[PBEsol] MgLaPt2Zn2 (space group P-3m1): energy of formation = -0.7 eV/atom
[r2SCAN] Zr2Ta (space group P6/mmm): energy of formation = 0.2 eV/atom
[r2SCAN+rVV10] Fe2Sr2OS2Br2 (space group I4/mmm): energy of formation = -1.6 eV/atom
[PBEsol on HSE06 bands + spin-orbit coupling] TiSi2C3 (space group P3m1): hole mobility at 300 K (mean over directions) = 97.07 cm²/(V s), hole mobility at 300 K (in the basal plane) = 127.0 cm²/(V s), hole mobility at 300 K (along c) = 37.24 cm²/(V s)
[PET-OMat-S (machine-learned potential)] Al2ScRb3Sb3H3 (space group R3): shear modulus (Hill average) = 9.63 GPa, Young's modulus (Hill average) = 25.13 GPa, highest zone-centre vibration of the computed cell = 1543 cm⁻¹, energy of mixing from RbScSbH and RbAlSbH in the P3m1 structure = 16.58 meV/atom, Poisson's ratio (Hill average) = 0.305, longitudinal speed of sound in a polycrystal = 3.170 km/s
[MACE-MPA-0+D3(BJ) (machine-learned potential)] ZnCdMg2O4 (space group I-42m), +1.6% biaxial strain in the (001) plane: volume = 13 Å³/atom
[PBEsol] Ga2CuAuTe2Se2 (space group C2): calculated band gap = 0.0 eV
[HSE06] WTa2N3 (space group P-62c): volume = 11 Å³/atom
[HSE06+D3(BJ)] InHBrI (space group R3m) (remark: doubtful: it relaxed to a cell whose proportions differ from the given one's by over 8%): calculated band gap = 0.5 eV
[HSE06] Na2HfBr6 (space group C2/m) (remark: doubtful: it includes the strain energy of another functional's geometry): energy of formation = -1.7 eV/atom
[HSE03] Ti4N2AsSb (space group P-6m2): calculated band gap = 0.0 eV
[DD-r2SCANH] MgNa2SiS4 (space group I-42m): calculated band gap = 5.3 eV